DFT results

formula  case  theory  remark  result
gas-phase abstraction Ru(acac)2(CO)2 + CH3 → Ru(CH3C(O)CHC(CH2)O)(acac)(CO)2 + CH4  acac: acetylacetonate  transition-state theory with Eckart tunneling on PW6B95-D3(BJ)//ωB97X-D3(BJ)  not checked against measurements  log10 of the high-pressure-limit rate constant (cm³ molecule⁻¹ s⁻¹) at 100 °C -16.7; log10 of the high-pressure-limit rate constant (cm³ molecule⁻¹ s⁻¹) at 200 °C -16.1; log10 of the high-pressure-limit rate constant (cm³ molecule⁻¹ s⁻¹) at 300 °C -15.7; log10 of the high-pressure-limit rate constant (cm³ molecule⁻¹ s⁻¹) at 400 °C -15.3
clean platinum (111) surface  reaction WF6 → WF5* + F* (dissociative adsorption), 1.07 nm² cell  transition-state theory on r2SCAN+rVV10  this method missed its lab check on barriers; a higher saddle may lie on the way; its electronic state is in doubt  log10 of the reaction rate per free site in s⁻¹ from the gas at 1 Torr and 100 °C -5.9; log10 of the reaction rate per free site in s⁻¹ from the gas at 1 Torr and 200 °C -4.3; log10 of the reaction rate per free site in s⁻¹ from the gas at 1 Torr and 300 °C -3.2; log10 of the reaction rate per free site in s⁻¹ from the gas at 1 Torr and 400 °C -2.5; common logarithm of the rate constant in s⁻¹ for the adsorbed reactant to cross the barrier at 100 °C -0.6; common logarithm of the rate constant in s⁻¹ for the adsorbed reactant to cross the barrier at 200 °C 2.1
hydroxylated monoclinic HfO2(-111) surface bearing 2.3 terminal OH and 2.3 bridging OH per nm²  reaction OH* + EtOH → OEt* + H2O (surface group's replacement), 1.31 nm² cell  HSE06-D3(BJ)//r2SCAN+rVV10  not checked against measurements; the barrier may be largely the molecule's release from another site; the saddle covers only part of the step  activation energy Ea measured from the adsorbed state 0.41 eV; transition-state energy relative to the separated reactants -1.03 eV; reverse activation barrier Ea,r with respect to the adsorbed products 0.05 eV; overall ΔE‡ including the desorption step (greatest rise from any state to any that follows it) 1.40 eV
pristine iridium (111) substrate  C atom (bonded to 3 H and C; one of 6 alike) of intact adsorbed W(NtBu)2(NMe2)2, coverage 0.63 per nm²  r2SCAN on r2SCAN+rVV10 geometries  a charge-transfer final state, so the main line may lie higher  Bader atomic charge q(C) in the core-hole final state, hole charge counted -1.08 e; increase in the adsorbate's Bader electron population with the core hole (an overestimate of the charge transfer) 0.57
a Ga vacancy near the interface of SiO2 on GaN(1-100)  0.6 Å into the GaN from interface 2, at a site bonded to 3 N + 1 O  HSE06  one site in one model; includes a wider rearrangement of the stack; the carrier is trapped on other atoms nearby; not converged with the cell's size; this method missed its lab check; includes rebonding  total mass-weighted displacement, +3/+1 17.4 amu^½ Å
Co(CO)3(NO) adsorbed on the CH3-precovered Si-terminated CoSi2(111) surface (5.4 CH3/nm²)  1.12 nm² cell  RPBE//rev-vdW-DF2  the same calculation in rev-vdW-DF2 missed its lab check on clean surfaces; the surface itself rearranges; it binds differently on the clean surface  ΔΔE_ads vs. clean surface (positive = weaker binding) 0.47 eV
CH3OH* → CH3* + OH* on PF3-precovered Mo(110) (3.6 PF3/nm²)  1.12 nm² cell  optB88-vdW//rev-vdW-DF2  the same calculation in rev-vdW-DF2 missed its lab check on clean surfaces' barriers  activation barrier relative to the adsorbed reactant 1.10 eV; reverse activation energy relative to the separately adsorbed products 2.88 eV; transition-state energy relative to that on the clean surface, both referenced to the gas phase -0.32 eV
hydroxylated α-cristobalite SiO2(101) (4.9 OH/nm², as single silanols) with 0.6 HF/nm² added  recoil ejection of SiF from the surface, kick along the outward normal to the group SiF as a whole, which has 3 Si-O bonds to the surface and whose Si lies 3.13 Å below the highest atom, 1.63 nm² cell at 0 K  r2SCAN molecular dynamics  not checked against measurements; a weaker kick already tears the group apart; the threshold for a recoil of one of its atoms alone could be quite different  energy threshold for recoil-induced ejection (E_thr) 27.5 eV; threshold recoil energy / frozen-atom removal energy 1.69
a single Sn adatom at an A step (with a square microfacet) of Cu(111)  -  transition-state theory on PBEsol with r2SCAN+rVV10's prefactor  the same calculation in r2SCAN+rVV10 missed its lab check on barriers  hop-over (roll-over) step-descent rate per path at 25 °C 1600 s⁻¹; hop-over (roll-over) step-descent rate per path at 100 °C 98000 s⁻¹; hop-over (roll-over) step-descent rate per path at 250 °C 1e+07 s⁻¹; hop-over (roll-over) step-descent rate per path at 400 °C 1.4e+08 s⁻¹
Al1 N1  Ge_Al–Ti_Al complex, charge +1, spin 1/2, about Cs symmetry, nucleus: N with 3 Al at 1.87 to 1.90 Å and 1 Ti at 1.95 Å, 1.95 Å from the atom with the most spin, mean of 2 alike  HSE06  -  ¹⁴N isotropic hyperfine coupling constant -2.73 MHz; ¹⁴N anisotropic hyperfine constant b (A∥ = a + 2b) 0.44 MHz; CQ(¹⁴N) -0.89 MHz; ηQ 0.27; integrated spin magnetization in the atom's Voronoi volume 0.001 electrons; l = 0 projected spin population in the atom's PAW sphere -0.001 electrons
the reaction HCOOH* → CHOH* + O* on Ru(0001) precovered with 5.9 CH3 per nm²  1.02 nm² cell  rev-vdW-DF2  this method missed its lab check on clean surfaces' barriers  activation barrier relative to the adsorbed reactant 0.93 eV; transition-state energy relative to that on the clean surface, both referenced to the gas phase 0.48 eV
N2 O1 Si2  recoil event initiated on the nitrogen sublattice, sinoite structure, axes c < b < a, bonded to 3 Si, 200-atom cell at 0 K, kicked along [-0.82 0.89 1], 38° from pointing at a bonded neighbour, on a line that passes 1.0 Å from the O atom 2.5 Å ahead, one trajectory after a recoil of 20.6 eV  r2SCAN molecular dynamics  -  kinetic energy of the primary knock-on atom at 2.67 fs 17.02 eV; kinetic energy of the primary knock-on atom at 4.02 fs 13.27 eV; kinetic energy of the primary knock-on atom at 5.46 fs 10.51 eV; kinetic energy of the primary knock-on atom at 7.96 fs 9.71 eV; kinetic energy of the primary knock-on atom at 11.8 fs 7.43 eV; kinetic energy of the primary knock-on atom at 17.15 fs 4.05 eV
amorphous In-Zn oxide (In:Zn = 1:5)  Zn atom (bonded to 5 O at 2.02 to 2.29 Å), defect-free, quenched sample 3  LAK on r2SCAN geometries  such values missed their lab check; a learned potential made the glass  C_Q(⁶⁷Zn) 10.0 MHz
gas-phase reaction of TaI5 with (CH3)2NNH2 to form Ta(CH3N(CH3)NH)I4 by proton transfer and HI elimination  -  PW6B95-D3(BJ)//ωB97X-D3(BJ)  the same calculation in ωB97M-V missed its lab check on transition metals' reaction enthalpies  enthalpy change of the reaction at 298 K -35.0 kJ mol⁻¹
cluster of 2 Mn atoms on Rh(111)  lowest form found, unreacted with the surface  r2SCAN+rVV10  this method missed its lab check; the slab's magnetism may be an artefact  Eb/n relative to isolated adatoms (positive = attractive) 0.00 eV; reaction energy for cluster(N) → cluster(N−1) + isolated adatom, all adsorbed 0.00 eV; average energy per atom needed to remove all atoms of the cluster from the surface to vacuum as free atoms 3.72 eV
clean Si(100)-p(2×2) asymmetric-dimer surface after addition of 13.5 F/nm²  one impact of a neutral 25 eV H atom, incident along the normal, on a line that passes 0.72 Å from F 1.0 Å above the top and 1.81 Å from Si 0.2 Å below the top, slab at 0 K, depths below the host's highest atom, negative above it  r2SCAN molecular dynamics  one trajectory, not a mean  E_kin of the slab at 44.7 fs 1.47 eV; E_kin of the slab at 86 fs 1.45 eV